compound, case, functional, remark, net Sc growth per cycle (400 °C) [atoms/nm²]
"thermal ALD of ScSi on Sc/Si-terminated ScSi(010) (axes c < a < b) from Sc(MeCp)3, then SiCl4, then H2", "doses: 10 Pa for 2 s then 100 Pa for 10 s then 100 Pa for 10 s, with 5 s purges", a mean-field microkinetic model on r2SCAN+rVV10//rev-vdW-DF2 (worse than guessing on published processes), "this model missed its lab check; the model has no silicide that is richer in Si; growth from the precursor alone may be false; the precursor already loosens a ligand as it lands; the model has no sink for the precursor's carbon, so any that stays limits growth; some by-products' volatility is assumed; saturation is unsure, as dense layers rebuild the surface; no growth of ScSi, with solid Sc2C3 favoured; that may be false, as this functional puts deposition too far uphill", 0.10